Calculations on boron substituting for silicon in alpha-quartz silica [#154] (charge 0, spin 1/2, about C1 symmetry, nucleus: Si with 4 O at 1.61 to 1.62 Å, 3.54 Å from the atom with the most spin) with DD-PBE0 on HSE06 geometries yield a ∫(ρ↑ − ρ↓) dV over the atom's Voronoi cell of 0.000 electrons.

With hybrid DFT (HSE06), we obtain for tin substituting for indium paired with a zinc monovacancy in IGZO [#10] (Ga and Zn ordered in rows, charge 0, spin 1/2, on the In site with 6 O at a mean 2.19 Å, about C1 symmetry, nucleus: O with 2 Ga at 1.89 to 1.91 Å and 1 Zn at 2.04 Å, 2.71 Å from the atom with the most spin) (remark: this charge is never the stable one) a p contribution to the site's PAW-sphere spin magnetisation of 0.027 electrons.

Calculations on the etch step *HfF2 + HF(g) → *HfF2-F + H (on 1 O) (HF splitting its H-F bond; once the site has reacted with 2 HF) on bare monoclinic HfO2(001) (1.06 nm² cell) with r2SCAN+rVV10 (remark: the product is barely a minimum; the surface is metastable, as it has a lower form) yield a difference in zero-point vibrational energy between the product and the separated reactants of 0.10 eV.

Calculations on a substitutional cadmium atom in silicon (charge 0, spin 1, about C3v symmetry, nucleus: Si with 4 Si at 2.33 to 2.36 Å, 4.71 Å from the atom with the most spin, mean of 3 alike) with r2SCAN on HSE06 geometries (remark: the ground state is unsure) yield a ∫(ρ↑ − ρ↓) dV over the atom's Voronoi cell of 0.015 electrons.